Task: estimate the DFT-r2SCAN result for an O atom (bonded to 2 Ga and 1 Zn; 2.96 Å from the defect) at interstitial H (charge -1; as H on metal; nearest metals Zn at 1.7 Å, Ga at 1.7 Å, Zn at 2.7 Å, Ga at 3.2 Å and Ga at 3.2 Å) in amorphous form of InGaZnO4 (remark: such values missed their lab check; a learned potential made the glass; usually not the lowest form at this charge).
Answer: oxygen-17 quadrupolar coupling C_Q 5.98 MHz and asymmetry ηQ of the quadrupole coupling tensor 0.31